| formula | space group | case | method | result |
|---|---|---|---|---|
| Rh<sub>3</sub>CuAl<sub>2</sub> | P3m1 | - | DFT-LDA | computed energy band gap 0.0 eV |
| Ag2CdGeTe3S | Cm | Cm order with 67% unlike pairs | PET-OMat-S (machine-learned potential) | average volume per atom 31 Å^3/atom |
| Ni2AgCu5 | C2/m | -2% biaxial strain in the (010) plane | HSE | DOS within ~0.2 eV of E<sub>F</sub> 0.205 states/eV per atom; electron spin polarization in an energy window around E<sub>F</sub> -4.58 %; highest spin moment of any atom 0.831 Bohr magnetons |
| CoPd<sub>2</sub>Ge<sub>4</sub> | C2/m | - | GGA-PBEsol | average volume per atom 15 Å^3/atom |